First-principles data

H-substituted In2O3 (Ia-3, 2.08% of O atoms replaced, dopant density 9.5×10²⁰ cm⁻³), regularly spaced neutral dopants, constrained to the pristine r2SCAN cell, no SO coupling by r2SCAN meta-GGA (remark: the same calculation in HSE06 missed its lab check) → calculated dopant-induced band-gap change ΔE_g between host-derived band edges 0.238 eV
rhombohedral (R3m) InGaZnO4 in which 6.25% of the In is replaced by Ti ([Ti] = 7.7×10²⁰ cm⁻³), crystalline, Ga and Zn in distinct layers, ordered neutral dopants, lattice constants fixed at pristine r2SCAN values, SOC neglected by LAK on r2SCAN geometries (remark: the same calculation in HSE06 missed its lab check; dopant states pin the Fermi level, so the carrier count is an estimate) → calculated dopant-induced band-gap change ΔE_g between host-derived band edges 0.019 eV